Task: estimate the r²SCAN result for a pair of substitutional titanium (replacing ruthenium) and interstitial nitrogen atoms in hexagonal Ru (space group P6$_3$/mmc) (supercell size: 96 sites) (remark: not checked against measurements).
Answer: binding energy (of the most stable configuration found, positive if they attract) 0.937 eV